The etch step (*Si)SiH2Cl + HCl(g) → *SiH + SiH2Cl2(g) (HCl breaking the last Si-Si back bond) on H-Si(111) surface with each top Si atom singly terminated (1.15 nm² supercell) was studied in HSE06-D3(BJ)//r2SCAN+rVV10 with a CCSD(T) cluster correction (remark: not checked against measurements), where its adsorption energy ΔE_ads of the unreacted species (more negative = more strongly bound) equals -0.20 eV, its E(separated products) − E(separated reactants) equals -0.54 eV, its energy change on forming the adsorbed products from the separated reactants equals -0.82 eV and its desorption energy of the gas-phase product equals 0.28 eV.